First-principles data

Task: estimate the r2SCAN meta-GGA result for the NbOI2-type TiOBr2 monolayer (antipolar phase with polarization reversed in every other row of cells, on the polar lattice) (remark: not checked against measurements).
Answer: total energy minus that of the polar form 0.4 meV per 8-atom cell